Computed values

[r2SCAN] amorphous Al35Ti7Te58 oxide (remark: a learned potential made the glass): static dielectric constant = 16.2
[r2SCAN] amorphous Zn–Ge–In–Sn–O (24.7 at.% Zn, 9.4 at.% Ge, 6 at.% In, 2.6 at.% Sn and 57.4 at.% O) (remark: a learned potential made the glass): static dielectric constant = 12.3
[r2SCAN] amorphous Si50Al29Zr21 oxide (remark: a learned potential made the glass): static dielectric constant = 7.88
[r2SCAN] amorphous Zn–Si–Sn–O (22 at.% Zn, 12.2 at.% Si, 6.5 at.% Sn and 59.3 at.% O) (remark: a learned potential made the glass): static dielectric constant = 10.0
[r2SCAN] amorphous SiN:H (30 at.% Si, 38 at.% N and 32 at.% H, 2.204 g/cc) (remark: a learned potential made the glass): static dielectric constant = 6.02
[r2SCAN] amorphous Si–Mg–O–N (29.7 at.% Si, 7.9 at.% Mg, 52.4 at.% O and 10 at.% N) (remark: a learned potential made the glass): static dielectric constant = 5.52
[r2SCAN] amorphous Ca40Si40Al20 oxide (remark: a learned potential made the glass): static dielectric constant = 8.51
[r2SCAN] amorphous Hf–Al–O–N (35.7 at.% Hf, 3.1 at.% Al, 31.2 at.% O and 30 at.% N) (remark: a learned potential made the glass): static dielectric constant = 24.0
[r2SCAN] amorphous Si₂₀.₃Ge₁₃O₆₆.₇ (remark: a learned potential made the glass): static dielectric constant = 4.35
[r2SCAN] amorphous Al–Y–O–N (34.4 at.% Al, 8.1 at.% Y, 45.5 at.% O and 12.1 at.% N) (remark: a learned potential made the glass): static dielectric constant = 10.6
[r2SCAN] amorphous Hf–Si–O–N (24.2 at.% Hf, 13.6 at.% Si, 34.8 at.% O and 27.3 at.% N) (remark: a learned potential made the glass): static dielectric constant = 16.0
[r2SCAN] amorphous Nb39La37Ti24 oxide (remark: a learned potential made the glass): static dielectric constant = 24.4
[r2SCAN] amorphous In₃₈.₄Zn₂O₅₉.₆ (remark: a learned potential made the glass): static dielectric constant = 15.8
[r2SCAN] amorphous SiCN:H (16 at.% Si, 19 at.% C, 19 at.% N and 46 at.% H, 2.054 g/cc) (remark: a learned potential made the glass): static dielectric constant = 5.55
[r2SCAN] amorphous GeTeSe (atomic ratio Ge:Te:Se = 33:16:51) (remark: a learned potential made the glass): static dielectric constant = 11.5
[r2SCAN] amorphous Ta–La–O (23.5 at.% Ta, 7 at.% La and 69.4 at.% O) (remark: a learned potential made the glass): static dielectric constant = 20.3
[r2SCAN] amorphous In–Si–Al–O (24 at.% In, 9.9 at.% Si, 4.2 at.% Al and 62 at.% O) (remark: a learned potential made the glass): static dielectric constant = 11.7
[r2SCAN] amorphous GaGeTeSe (atomic ratio Ga:Ge:Te:Se = 30:25:12:33) (remark: a learned potential made the glass): static dielectric constant = 17.2
[r2SCAN] amorphous Sn–Al–In–O (23.3 at.% Sn, 8.8 at.% Al, 3.2 at.% In and 64.7 at.% O) (remark: a learned potential made the glass): static dielectric constant = 12.9
[r2SCAN] amorphous Ti–Ta–Hf–O (18.6 at.% Ti, 11.3 at.% Ta, 1.6 at.% Hf and 68.6 at.% O) (remark: a learned potential made the glass): static dielectric constant = 25.8
[r2SCAN] amorphous Zn–Ge–O (36.4 at.% Zn, 9.1 at.% Ge and 54.5 at.% O) (remark: a learned potential made the glass): static dielectric constant = 11.7
[r2SCAN] amorphous Si–Mg–La–O (24.2 at.% Si, 10.4 at.% Mg, 2.6 at.% La and 62.8 at.% O) (remark: a learned potential made the glass): static dielectric constant = 6.38
[r2SCAN] amorphous Zr–Sc–Ta–Mg–O (15.6 at.% Zr, 10.1 at.% Sc, 6.6 at.% Ta, 2.4 at.% Mg and 65.3 at.% O) (remark: a learned potential made the glass): static dielectric constant = 20.2
[r2SCAN] amorphous Si–Al–O–N (25.5 at.% Si, 12.5 at.% Al, 46.5 at.% O and 15.5 at.% N) (remark: a learned potential made the glass): static dielectric constant = 6.32